crystal, space group, method, bulk modulus B0 [GPa]
Ti3VRh12, P4/mmm, DFT-r2SCAN, 259
La₄N₂Se₂S, C2/m, DFT-r2SCAN, 57